With mBEEF, we obtain for V₄CN₃ [Pmm2] a cell volume per atom of 8.6 Å3/atom.